compound & symmetry & case & functional & remark & result \\
\hline
SiH$_{3}$–Cl bond-breaking step SiH$_{3}$Cl* → SiH$_{3}$* + Cl* on Si-terminated NiSi$_{2}$(111) with 5.2 CH$_{2}$CHCH$_{2}$ nm⁻² preadsorbed & - & 1.15 nm² cell & harmonic transition-state theory on optB88-vdW//rev-vdW-DF2 & the same calculation in rev-vdW-DF2 missed its lab check on clean surfaces' barriers; the surface itself rearranges; the layer has a lower arrangement that the search missed; the layer rearranges into a higher form than its reference, and a lower one may exist; the search may have missed a lower arrangement of the layer; only an estimate, as no saddle converged & lg(k$_{fwd}$/s⁻¹) at 200 °C -13.6; lg(k$_{fwd}$/s⁻¹) at 300 °C -9.3; lg(k$_{fwd}$/s⁻¹) at 400 °C -6.3; log10 of the reverse rate constant in s⁻¹ at 300 °C, per site at unit coverages -10.1 \\
Al$_{8}$SbAs$_{7}$ & F$\bar{4}$3m & Cu dopant on an Al site, an ordered alloy, on the 16e site with 3 As + 1 Sb neighbours at a mean 2.49 Å & HSE06 hybrid DFT & this charge state isn't settled & shortest Cu–As bond length, q = +1 2.36 Å; off-center distance of the Cu dopant, charge state +1 0.22 Å; shortest Cu–As bond length, q = 0 2.38 Å; off-center distance of the Cu dopant, charge state 0 0.20 Å; shortest Cu–As bond length, q = -1 2.39 Å; off-center distance of the Cu dopant, charge state -1 0.15 Å \\